Calculated properties

Crystal, Space group, System, Functional, Calculated band gap [eV]
lithium chromium fluoride Li2CrF6, "P42/mnm, tetragonal", under uniaxial strain of +0.5% in the [001] direction, vdW-DF-C09, 0.00